[r²SCAN] amorphous InGaZnO₄ quenched at 3 K/ps, H atom (neighbours Ga at 1.52 Å (which has 3 O), Zn at 2.18 Å (4 O); nearest O at 2.04 and 2.60 Å) at an O vacancy with one H 3.7 Å away (charge -1; as H on metal; the missing O was bonded to 1 In, 1 Ga and 2 Zn; the metals nearest to the vacant site are Ga at 1.2 Å, Ga at 1.7 Å, Ga at 2.8 Å, Zn at 3.0 Å and In at 3.3 Å) (remark: such values missed their lab check, which had only other elements; a learned potential made the glass; it may ionize in a larger cell; metals trap two of the electrons, and in HSE06 such forms are almost never as stable as charge +1): quadrupole coupling C_Q of ²H = 0.079 MHz, field-gradient asymmetry η = 0.12
[r²SCAN] amorphous Ga-Zn oxide (Ga:Zn = 5:1), H atom (of a hydroxyl; nearest O at 1.008 and 1.67 Å; its O has Ga at 1.93 Å (which has 4 O), Zn at 2.18 Å (3 O), Ga at 2.23 Å (5 O)) at interstitial H (charge -1; as a hydroxyl; nearest metals Ga at 2.4 Å, Ga at 2.6 Å, Zn at 2.6 Å, Ga at 2.7 Å and Zn at 2.9 Å) (remark: such values missed their lab check, which had only other elements; a learned potential made the glass; metals trap two of the electrons; includes a lasting rearrangement of the glass): quadrupole coupling C_Q of ²H = 0.177 MHz, field-gradient asymmetry η = 0.04
[LAK on r2SCAN geometries] non-crystalline Ga-Zn oxide of metal composition Ga:Zn = 1:1, H atom (neighbours Ga at 1.54 Å (which has 3 O); nearest O at 2.71 and 2.78 Å) at an O vacancy holding one H (charge -1; as H on metal; the missing O was bonded to 2 Ga and 1 Zn; nearest metals Zn at 1.7 Å, Ga at 1.7 Å, Ga at 2.1 Å, Zn at 3.4 Å and Ga at 3.5 Å) (remark: such values missed their lab check, which had only other elements; a learned potential made the glass; metals trap two of the electrons): quadrupole coupling C_Q of ²H = 0.084 MHz, field-gradient asymmetry η = 0.08
[LAK on r2SCAN geometries] non-crystalline In-Ga oxide of metal composition In:Ga = 1:1, H atom (of a hydroxyl; nearest O at 0.972 and 2.14 Å; its O has In at 2.12 Å (which has 6 O), In at 2.12 Å (5 O), In at 2.64 Å (6 O); H at 1.87 Å) at two interstitial H from a split H2 (charge 0; as one H on metal and a hydroxyl; the metals nearest to either H are In at 1.8 Å, Ga at 2.3 Å, In at 2.7 Å, In at 2.7 Å and In at 2.8 Å) (remark: such values missed their lab check, which had only other elements; a learned potential made the glass): quadrupole coupling C_Q of ²H = 0.274 MHz, field-gradient asymmetry η = 0.07
[HSE06 on r2SCAN geometries] amorphous Ga-Zn oxide (Ga:Zn = 1:2), H atom (of a hydroxyl; nearest O at 0.976 and 1.87 Å; its O has Ga at 1.87 Å (which has 4 O), Zn at 2.03 Å (4 O)) at interstitial H (charge -1; as a hydroxyl; nearest metals Ga at 2.3 Å, Zn at 2.4 Å, Ga at 2.6 Å, Ga at 2.7 Å and Zn at 2.8 Å) (remark: such values missed their lab check, which had only other elements; a learned potential made the glass; it may ionize in a larger cell; metals trap two of the electrons, and in HSE06 such forms are almost never as stable as charge +1): quadrupole coupling C_Q of ²H = 0.260 MHz, field-gradient asymmetry η = 0.12
[LAK on r2SCAN geometries] amorphous Ga2O3, H atom (of a hydroxyl; nearest O at 0.982 and 1.86 Å; its O has Ga at 1.88 Å (which has 4 O), Ga at 1.96 Å (5 O)) at interstitial H (charge +1; as a hydroxyl; nearest metals Ga at 2.5 Å, Ga at 2.5 Å, Ga at 2.7 Å, Ga at 2.9 Å and Ga at 3.1 Å) (remark: such values missed their lab check, which had only other elements; a learned potential made the glass): quadrupole coupling C_Q of ²H = 0.236 MHz, field-gradient asymmetry η = 0.12
[HSE06 on r2SCAN geometries] non-crystalline In-Ga oxide of metal composition In:Ga = 1:2, H atom (neighbours Ga at 1.58 Å (which has 4 O); nearest O at 2.54 and 2.54 Å) at an O vacancy holding two H (charge 0; as two H on metals; the missing O was bonded to 2 In and 1 Ga; nearest metals Ga at 1.9 Å, Ga at 2.7 Å, In at 2.9 Å, Ga at 3.2 Å and In at 3.3 Å) (remark: such values missed their lab check, which had only other elements; a learned potential made the glass): quadrupole coupling C_Q of ²H = 0.081 MHz, field-gradient asymmetry η = 0.02
[HSE06 on r2SCAN geometries] non-crystalline In-Zn oxide of metal composition In:Zn = 2:1, H atom (neighbours In at 1.91 Å (which has 5 O), In at 2.02 Å (5 O); nearest O at 2.71 and 2.74 Å) at interstitial H (charge -1; as H on metal; nearest metals In at 1.9 Å, In at 2.0 Å, Zn at 2.9 Å, In at 3.1 Å and In at 3.1 Å) (remark: such values missed their lab check, which had only other elements; a learned potential made the glass; usually not the lowest form at this charge): quadrupole coupling C_Q of ²H = 0.055 MHz, field-gradient asymmetry η = 0.10